PtNi3Ge2 in P4mm
functional: LDA
electronic density of states near the Fermi level (within about 0.2 eV): 0.222 states/eV per atom

tetragonal La₂Cr₂O₃Se₂ in I4/mmm, no. 139
functional: r²SCAN
remark: not the ground state
electronic density of states near the Fermi level (within about 0.2 eV): 0.259 states/eV per atom
spin polarisation in the vicinity of the Fermi level: 100 %
maximum local spin moment: 3.297 μ_B

monoclinic Pt₂Cu₂AsPS₄ in Cm, no. 8
functional: PBEsol
electronic density of states near the Fermi level (within about 0.2 eV): 0.077 states/eV per atom

tetragonal CaPdNiP₂ in I-4m2, no. 119
functional: r²SCAN
electronic density of states near the Fermi level (within about 0.2 eV): 0.413 states/eV per atom
intraband plasma frequency ω_p (isotropic average): 4.809 eV
basal-plane Drude plasma energy ħω_p: 4.298 eV
ω_p ∥ c: 5.695 eV
(ρλ)_avg over directions: 12.41 10⁻¹⁶ Ω m²
ρλ perpendicular to the c-axis: 14.80 10⁻¹⁶ Ω m²